Crystal; Space group; Theory; Incompressibility [GPa]
Ta₂WB₂; P4/mbm; PBEsol; 308
MgSn₂; R3̄m; PBEsol; 42
CdIn₂GeSb₄; I4̄2m; PET-OMat-S+D3(BJ) (machine-learned potential); 43
Sr4BaO5; I4/mmm; MACE-MPA-0 (machine-learned potential); 79
NbWMo₂Si₈; Pmmm; PBEsol; 212
Zn₃SeTe₂; Imm2; PET-OMAD-S+D3(BJ) (machine-learned potential); 58
V2WO8; Cm; PBEsol; 105
scheelite-type AgTcO₄; -; PBEsol; 51